Computed values

Calculations on Ni on Si's site in diamond cubic Si in Fd-3m (charge -1, spin 1/2, about Cs symmetry, nucleus: Ni with 4 Si at 2.23 to 2.27 Å, part of the defect and with the most spin) with r2SCAN on HSE06 geometries (remark: not the lowest state that a search found; the ground state is unsure) yield an atomic spin population (Voronoi partitioning) of 0.418 electrons.
With HSE06 on r2SCAN geometries, we obtain for a Ga atom (bonded to 4 O at 1.82 to 1.90 Å) (the lower in coupling of 2 such) in indium gallium oxide (amorphous, 1 In per 2 Ga) (no defects, quench #2) (remark: such values missed their lab check; a learned potential made the glass) a ⁷¹Ga quadrupolar coupling constant C_Q of -17.0 MHz.
With CCSD(T)//ωB97X-D3(BJ), we obtain for the EI fragmentation AlH(OH)₂ + e⁻ → [OH]⁺ + AlH(OH) + 2e⁻ (gas phase) (remark: not checked against measurements) a thermochemical threshold E_th(0 K) of 18.51 eV.
With HSE06, we obtain for O incorporated on the As sublattice paired with a Ga-site vacancy (O(As)–V(Ga)) in cubic gallium arsenide (energetically preferred configuration in each charge state) a change in defect formation energy at -1.5% volumetric strain under hydrostatic deformation, charge state 0 of -205 meV, a change in defect formation energy at +1.5% volumetric strain under hydrostatic deformation, charge state 0 of 180 meV, a change in defect formation energy at -2% biaxial strain in the (001) plane, most favorable orientation, charge state 0 of -376 meV, a change in defect formation energy at +2% biaxial strain in the (001) plane, most favorable orientation, charge state 0 of 218 meV, an E_form(ε = -1%) − E_form(ε = 0), uniaxial σ ∥ [110], q = 0, lowest-energy orientation of -140 meV and an E_form(ε = +1%) − E_form(ε = 0), uniaxial σ ∥ [110], q = 0, lowest-energy orientation of 10 meV.
With DD-PBE0 on HSE06 geometries, we obtain for Ir on Si's site in alpha-quartz SiO2 in P3221 (charge -3, spin 1, about C1 symmetry, nucleus: Si with 4 O at 1.56 to 1.65 Å, 3.36 Å from the atom with the most spin) (remark: the ground state is unsure) an atomic spin population (Voronoi partitioning) of 0.009 electrons.
Calculations on the reaction of SiH₃-NHSiH₃ (H-rich nitride or polysilazane model cluster) with liquid water to break the Si–N bond with the aid of H₃PO₄ (associative attack at 1 molar etchant, with 3 more water molecules included explicitly) with ωB97M-V/SMD//B3LYP-D4 (remark: this method missed its lab check; ωB97M-V's Si-N barriers are far below those from measured etch rates) yield a ΔE‡_elec(gas) contribution to ΔG‡ (25 °C) of -23.6 kJ/mol, a contribution of implicit solvation to the free energy of activation at 25 °C of 7.9 kJ/mol, a zero-point vibrational energy (ZPVE) contribution to the Gibbs energy of activation at 25 °C of 13.0 kJ/mol, a ΔH_therm contribution to ΔG‡(25 °C) of -0.7 kJ/mol and an entropic contribution (−TΔS‡) to the Gibbs free energy of activation at 25 °C of 53.7 kJ/mol.
Calculations on a Zn atom (bonded to 5 O at 1.88 to 2.24 Å) in amorphous InGaZnO4 (cooled at 270 K/ps) (defect-free, quenched sample 1) with r2SCAN with semicore states (remark: such values missed their lab check; a learned potential made the glass) yield a ⁶⁷Zn NQCC (C_Q) of -23.0 MHz.
With r2SCAN, we obtain for Pca21-phase ZrO₂ with germanium on 6.25% of its cation sites and charge-uncompensated vacancies on 1.56% of its O sites (stress-free, single Zr₃₀Ge₂O₆₃ special quasirandom structure, collective polarization reversal through the nonpolar tetragonal intermediate) (remark: not checked against measurements) an energy barrier for polarization reversal of 21.3 meV per formula unit, a total energy change on polarization reversal with the dopant configuration frozen of 19.1 meV per formula unit and a spontaneous polarization P_s (half the switched charge along c) of 38.7 μC/cm².